Calculated properties

CF2 adsorbed on AlN(10-10), with one OH on each top Al and one H on each top N (coverage 1.08 per nm², intact) was studied in r2SCAN+rVV10 (remark: the surface is metastable, as it has a lower form; at best metastable, as a reacted form is lower in r2SCAN+rVV10), where its shortest adsorbate–surface C–O distance equals 1.54 Å, its smallest H-acceptor separation among surface-donated N-H···F hydrogen bonds equals 1.95 Å and its largest adsorption-induced change in C-F bond length equals 0.109 Å.